Calculated properties

GGA-PBEsol gives the band of the bend of OH bonded to Si (the highest in wavenumber of 3 such; one mode per cell) at the reacting site before the step O-H* + SiMe3(NMe2) → O-SiMe2(NMe2)* + CH4 on a-SiO2 with 4.1 surface OH sites per nm² (simulation cell of 1.5 nm²) (remark: such values missed their lab check in r2SCAN+rVV10; one small patch, and a learned potential made the glass) a ν̃_harm of 1176 cm-1.
r2SCAN+rVV10 gives a hexagonal wurtzite Zn0.67Mg0.33O(0001) slab between the Ti-terminated (111) surfaces of two TiC electrodes shorted together (8 cation planes thick, ordered alloy with zigzag chains of the rarer cation, rock-salt TiC strained to fit the film, single domain, at the interface that the polarization points toward) (remark: not checked against measurements; the electrode is strained by up to 6.1%; an interface reacted) an areal density of O(film)–Ti(electrode) contacts of 22.0 per nm², a shortest O(film)–Ti(electrode) distance of 2.04 Å, an average O(film)–Ti(electrode) contact distance of 2.06 Å, an areal density of Zn(film)–Ti(electrode) contacts of 11.0 per nm², a shortest Zn(film)–Ti(electrode) distance of 3.18 Å and an average Zn(film)–Ti(electrode) contact distance of 3.22 Å.
PW6B95-D3(BJ)//ωB97X-D3(BJ) gives the product complex of the gas-phase ligand exchange Cu(acac)2 + SiCl4 → Cu(acac)Cl + SiCl3OC(CH3)(CHC(CH3)(O)) (doublet; acac: acetylacetonate) (remark: not checked against measurements) a relative enthalpy ΔH at 298 K (isolated reactants taken as zero) of -26.6 kJ/mol.
r2SCAN+rVV10 predicts that a C atom (bonded to 2 O and C, and to O of the surface) of intact adsorbed EtCOOH on bare (-111) surface of monoclinic ZrO2 (surface concentration Γ = 0.75 nm⁻²) (remark: at best metastable, as a reacted form is lower; a bond of the surface opens) has a shortest C–O bond length of 1.33 Å, a maximum bond distance r_max(C–O) of 1.50 Å, a C-C bond distance of 1.51 Å, an adsorbate–substrate bond distance d(C–O) of 1.42 Å and a z − z(top heavy atom of the adsorbate-free surface) of 1.0 Å.
r2SCAN-D4//ωB97X-D3(BJ) (ωB97X-V for some structures) gives the ligand-exchange pathway from WH3(O)F + SiH4 to WH4(O) + SiH3F in the gas phase (remark: not checked against measurements; the saddle lies below the separated products) a 298 K activation enthalpy for the singlet channel measured from the separated-reactant asymptote of 49.1 kJ/mol.
PBEsol on HSE06 geometries predicts that an O vacancy (charge 0; 0.1 Å into the amorphous Al2O3 from the interface; nearest its centre are Al at 1.4 Å, Hf at 2.1 Å and Al at 2.1 Å) in a stack of amorphous HfO2 film on amorphous Al2O3 (remark: atoms' shifts narrowly missed their lab check; one small model of the interface; a lower structure may be missing) has a defect-induced O 1s core-level binding-energy shift without final-state effects, for an individual atom 3.1 Å from the defect centre of 0.08 eV, a defect-induced Al 2p core-level binding-energy shift without final-state effects, for an individual atom 3.2 Å from the defect centre of -0.05 eV, a defect-induced Al 2p core-level binding-energy shift without final-state effects, for an individual atom 3.3 Å from the defect centre of 0.08 eV and a defect-induced O 1s core-level binding-energy shift without final-state effects, for an individual atom 3.5 Å from the defect centre of 0.00 eV.
r²SCAN gives an added Ti atom (bonded to 7 O at 1.92 to 2.32 Å; 3.2 Å into the monoclinic HfO2(010) from the electrode's outer plane) at Ti on Hf's site (3.2 Å into the monoclinic HfO2(010) from the electrode's outer plane) in a stack of monoclinic HfO2(010) between Mo(110) electrodes with 5.6 more O per nm² (remark: one small model of the interface) a Ti Bader charge (ground state) of 2.31 e and a screening charge (electrons gained) on the core-hole atom in bands within roughly 1 eV of E_F of 1.29.
PBEsol ΔSCF on r2SCAN+rVV10 geometries gives a surface Cu atom (bonded to 9 Cu, and to I of the adsorbate; 0.1 Å above the adsorbate-free surface's top heavy atom) beside intact adsorbed HI on bare Cu(111) surface (surface concentration Γ = 1.14 nm⁻²) (remark: its lab check passed, but had no case like this; at best metastable, as a reacted form is lower) an E_B(Cu 2p3/2) (E_F = 0, calibrated to one experimental line) of 932.73 eV and a Cu 2p3/2 binding energy shift relative to the substrate peak of -0.08 eV.
r2SCAN ΔSCF on HSE06+D3(BJ) geometries predicts that an O atom (bonded to 1 H at 0.97 Å and 2 Hf at 2.10 to 2.19 Å; bonded to the added H; 1.0 Å into the amorphous HfO2 from the interface) at Cl on S's site with added H (charge +2; 0.6 Å into the monolayer MoS2 from the interface) in a stack of monolayer MoS2 capped with amorphous HfO2 (remark: atoms' shifts narrowly missed their lab check; one small model of the interface) has an O 1s core-electron binding energy shift (ΔCEBE), zeroed at the interior average of the amorphous HfO2 film without the defect of 1.67 eV.
ωB97M-V//ωB97X-D3(BJ) gives the gas-phase abstraction Rh(Me-amd)(CO)2 + F → Rh(CH3NC(CH3)NCH2)(CO)2 + HF (Me-amd: N,N'-dimethylacetamidinate) a quantum tunnelling correction factor at 100 °C from the Eckart model for the highest transition state of 1, a quantum tunnelling correction factor at 200 °C from the Eckart model for the highest transition state of 1, a quantum tunnelling correction factor at 300 °C from the Eckart model for the highest transition state of 1 and a quantum tunnelling correction factor at 400 °C from the Eckart model for the highest transition state of 1.
harmonic transition-state theory on r2SCAN+rVV10//rev-vdW-DF2 predicts that the elementary step CH3CH2OH* → CH3CHOH* + H* on CH2CHCH2-covered Rh(111) with 3.0 preadsorbed CH2CHCH2 per nm² (A = 1.01 nm²) (remark: the same calculation in rev-vdW-DF2 missed its lab check on clean surfaces' barriers; the slab's lower magnetic state isn't used) has a 200 °C forward rate constant, log10(k/s⁻¹) of 6.0, a 300 °C forward rate constant, log10(k/s⁻¹) of 7.0, a 400 °C forward rate constant, log10(k/s⁻¹) of 7.7 and a log10 k_b (s⁻¹ per site, unit coverages) at 300 °C of 7.5.
rev-vdW-DF2 gives Mo((CH3)3CN)2(CH3NCH2)(N(CH3)2) adsorbed on Mo/Si-terminated tetragonal MoSi2(110) a sum of net atomic Bader charges over the adsorbate of -0.78 e, a Δφ on adsorption at 1.61 nm² per adsorbate of -0.76 eV and a wavenumber of the stiffest harmonic adsorbate mode of 3060 cm-1.
transition-state theory with Eckart tunneling on ωB97M-V//ωB97X-D3(BJ) predicts that the bimolecular oxidative-addition reaction between Ir(CH2CHCH2)(CO)2(g) and CH3OH(g) producing IrH(CH2CHCH2)(CH3O)(CO)2(g) (remark: this method missed its lab check on rates; may be far slower at low pressure) has a log10 of the per-collision reaction probability at 100 °C in the high-pressure limit of -24.1, a log10 of the per-collision reaction probability at 200 °C in the high-pressure limit of -20.2, a log10 of the per-collision reaction probability at 300 °C in the high-pressure limit of -17.7 and a log10 of the per-collision reaction probability at 400 °C in the high-pressure limit of -15.8.
rev-vdW-DF2 predicts that the AlHF* → AlF* + H* step on Al-terminated D0₂₃-ZrAl3(110) has a length of the breaking Al-H bond in the transition state of 3.15 Å, a modulus of the imaginary harmonic frequency of the transition structure on a rigid slab of 313 cm-1, a q_Bader(ads) at the TS of -0.92 e and a zero-point vibrational energy correction to the forward reaction barrier of -0.04 eV.
RPBE on r2SCAN+rVV10 geometries gives the Mo(110)/w-Al0.67Sc0.33N(0001)/Mo(110) capacitor in short circuit (8 cation planes thick, ordered alloy with zigzag chains of the rarer cation, bcc Mo strained to fit the film, abrupt single-domain model, with 1/3 N removed and 1/3 O added for each outermost cation at its top interface) (remark: not checked against measurements; such voltages were far off in lab checks, mostly with the wrong sign) a built-in voltage (Φ_Bn,top − Φ_Bn,bottom)/q at D = 0 of -0.24 V.
B2GP-PLYP-D3(BJ)//ωB97X-D3(BJ) gives the gas-phase dissociative ionization e⁻ + Pt(MeCp)HMe2 → PtHMe2 + MeCp⁺ + 2 e⁻ (remark: not checked against measurements; a ground state's spin is unsure) a reaction threshold energy from thermochemistry at 0 K of 11.52 eV.
r2SCAN ΔSCF on HSE06 geometries gives a Si atom (bonded to 4 Si at 2.34 to 2.62 Å; 2.1 Å from the defect's centre; 3.4 Å into the Si0.75Ge0.25 from the interface) at a Ge vacancy (charge -1; spin moment 1 μB; 2.1 Å into the Si0.75Ge0.25 from the interface) in a stack of SiO2 on strained Si0.75Ge0.25(001) lattice-matched in plane to Si (remark: atoms' shifts narrowly missed their lab check; one small model of the interface; the alloy is an ordered stand-in; the mean of any spin-split line; the frozen core made Si's shifts 12% too large in test molecules) a ΔBE (Si 2p, same atom, with defect minus without) of -0.90 eV.
RPBE on r2SCAN geometries gives Ga migration by the vacancy mechanism in Ti2AlC [P63/mmc] (on Al's site, paired with a vacancy of Al) (remark: the same calculation in r2SCAN missed its lab check; diffusion in real samples may be far faster) an activation energy for diffusion including the vacancy formation energy relative to bulk aluminum of 3.52 eV.
r²SCAN gives B3 (zinc blende) ZnO with 2.08% of the anion sites substituted by S (Zn48O47S supercell, cell shape and volume relaxed to zero stress) (remark: not checked against measurements) a lattice parameter a of 4.569 Å.
r²SCAN predicts that Co [P63/mmc] (in tension along [10-11], other stresses relaxed) (remark: not checked against measurements; this functional wrongly puts hcp cobalt above fcc, which may make its peak early) has a nominal tensile strain at the stress maximum of 6.2 %.
rev-vdW-DF2//r2SCAN+rVV10 predicts that the reaction 1/2 O2(g) → O(surface) on O adsorbed at 1.6 per nm² on Cl-terminated Ge(111) (one Cl on each top Ge) (cell area 1.25 nm²) (remark: r2SCAN+rVV10 missed its lab check on metals; a rebuilt layer, which a real surface needn't reach) has a mean ΔE_rxn from zero up to this coverage of -1.76 eV and a mean differential reaction energy over the coverage step from 0.8 per nm² to this coverage of -2.13 eV.
LAK on r2SCAN geometries predicts that an In atom (bonded to 5 O and 1 H; to 6 O without the defect; 2.30 Å from the defect) at an O vacancy holding one H (charge +1; as H on metal; the missing O was bonded to 4 In; nearest metals In at 2.0 Å, In at 2.2 Å, In at 2.3 Å, In at 2.6 Å and In at 3.6 Å) in amorphous In-Ga-O with In:Ga = 2:1 (remark: such values missed their lab check, which had only other elements; a learned potential made the glass) has a ¹¹⁵In quadrupole coupling C_Q (eQV_zz/h) of 156 MHz.
transition-state theory on RPBE with PBEsol's prefactor predicts that a single Mg adatom at a B step (with a triangular microfacet) of Pt(111) (remark: the same calculation in r2SCAN+rVV10 missed its lab check on barriers; the program warned about an electronic state) has a k_edge per path for hopping along the step foot (T = 25 °C) of 6.4e+08 s⁻¹, a k_edge per path for hopping along the step foot (T = 100 °C) of 3.4e+09 s⁻¹, a k_edge per path for hopping along the step foot (T = 250 °C) of 2.2e+10 s⁻¹ and a k_edge per path for hopping along the step foot (T = 400 °C) of 6.2e+10 s⁻¹.
GGA-PBEsol predicts that iron cluster containing 5 atoms, supported on titanium(0001) (not reacted with the substrate) (remark: the same calculation in r2SCAN+rVV10 missed its lab check; includes a change of the slab's own moment; a larger cell may hold a lower, longer shape; the program warned about an electronic state; the slab's magnetism may be an artefact; its magnetic state differs between methods) has an E(heaped or upright) − E(flat-lying) of 1.76 eV.